Computed values

We ran r2SCAN on MgRh5Zn6 [Immm] and found that its real part ε1 of the complex permittivity for 633 nm light is -5.3 and its imaginary relative permittivity (2nk) at 633 nm is 20.
When Tb2ReC2 [Pnma] is calculated with r2SCAN, the real part ε1 of the complex permittivity for 633 nm light is 5.2 and the imaginary relative permittivity (2nk) at 633 nm is 14.
We ran r2SCAN on TiCo4Si2 [P42/mnm] and found that its real part ε1 of the complex permittivity for 633 nm light is 0.42 and its imaginary relative permittivity (2nk) at 633 nm is 28.
We ran r2SCAN on VMnRu2 [P4/mmm] and found that its real part ε1 of the complex permittivity for 633 nm light is 3.3 and its imaginary relative permittivity (2nk) at 633 nm is 48.
We ran r2SCAN on ordered Sr0.25Ca0.75Si [Pmm2] and found that its real part ε1 of the complex permittivity for 633 nm light is 13 and its imaginary relative permittivity (2nk) at 633 nm is 7.3.
When La4Pd3Au [Pmm2] is calculated with r2SCAN, the real part ε1 of the complex permittivity for 633 nm light is -0.95 and the imaginary relative permittivity (2nk) at 633 nm is 14.
When DyCuSn [P63/mmc] is calculated with r2SCAN, the real part ε1 of the complex permittivity for 633 nm light is -5.6 and the imaginary relative permittivity (2nk) at 633 nm is 15.
When LaRh3 [R-3m] is calculated with r2SCAN, the real part ε1 of the complex permittivity for 633 nm light is -11 and the imaginary relative permittivity (2nk) at 633 nm is 31.